{"formula": "Au(111)/LaFeO3(110) interface", "xc": "r²SCAN+rVV10", "shortest interatomic distance across the interface [angstrom]": 2.58, "interfacial dipole [eV]": 1.38}
{"formula": "Al(110)/La4O4Se3(110) interface, lattice match 2", "xc": "r²SCAN+rVV10", "shortest interatomic distance across the interface [angstrom]": 1.73, "interfacial dipole [eV]": 0.408}
{"formula": "cubic CdSe(110)/trigonal SiO2(10-10) interface, lattice match 3", "xc": "r²SCAN+rVV10", "shortest interatomic distance across the interface [angstrom]": 2.10, "interfacial dipole [eV]": -2.37}
{"formula": "Na(110)/TiO2(101) (I41/amd) interface", "xc": "r²SCAN+rVV10", "shortest interatomic distance across the interface [angstrom]": 2.22, "interfacial dipole [eV]": -2.06}
{"formula": "Fm-3m Pt(100) on Pnma BeAl2O4(100)", "xc": "r²SCAN+rVV10", "shortest interatomic distance across the interface [angstrom]": 2.15, "interfacial dipole [eV]": 1.09}
{"formula": "CuAu3(100)/TeO2(100) interface", "xc": "r²SCAN+rVV10", "shortest interatomic distance across the interface [angstrom]": 1.92, "interfacial dipole [eV]": 0.729}
{"formula": "Pm-3m YMg(110) on F-43m BN(110)", "xc": "r²SCAN+rVV10", "shortest interatomic distance across the interface [angstrom]": 2.14, "interfacial dipole [eV]": -0.907}
{"formula": "Au(111)/Li2O(111) interface", "xc": "r²SCAN+rVV10", "shortest interatomic distance across the interface [angstrom]": 2.68, "interfacial dipole [eV]": 1.69}